Within PBEsol (partly with r2SCAN force constants) + T-matrix and Boltzmann transport, the manganese interstitial in alpha-Al<sub>2</sub>O<sub>3</sub> (q = +3, 2 unpaired e⁻, directional avg., excl. free-carrier scattering) (remark: the same calculation in r2SCAN missed its lab check on dopants that give free carriers; the defect's scattering is probably a little low; leaves out scattering by the defect's spin or reorientation) is found to have a defect density threshold for 10% suppression of κ<sub>ph</sub> at room temperature of 2.5e+19 cm^-3 and a defect density threshold for 50% suppression of κ<sub>ph</sub> at room temperature of 3.9e+20 cm^-3.
The iron interstitial in wurtzite GaN (P6<sub>3</sub>mc, no. 186) (q = +2, 4 unpaired e⁻, directional avg., excl. free-carrier scattering) was studied in PBEsol (partly with r2SCAN force constants) + T-matrix and Boltzmann transport (remark: the same calculation in r2SCAN missed its lab check on dopants that give free carriers; the defect's scattering is probably a little low; leaves out scattering by the defect's spin or reorientation), where its defect density threshold for 10% suppression of κ<sub>ph</sub> at room temperature equals 3.9e+18 cm^-3 and its defect density threshold for 50% suppression of κ<sub>ph</sub> at room temperature equals 5.5e+19 cm^-3.
A lead dopant on a zinc site in zincite (ZnO) (direction-averaged value for charge-neutral defects) was studied in HSE06 (partly with r2SCAN force constants) + T-matrix and Boltzmann transport (remark: the same calculation in r2SCAN missed its lab check), where its defect density threshold for 10% suppression of κ<sub>ph</sub> at room temperature equals 3.6e+18 cm^-3 and its defect density threshold for 50% suppression of κ<sub>ph</sub> at room temperature equals 9.8e+19 cm^-3.